Formula; Symmetry; Theory; Magnetic moment [μB/atom]
Cs2Cu2NbTe4; C222; r2SCAN+rVV10; 0.00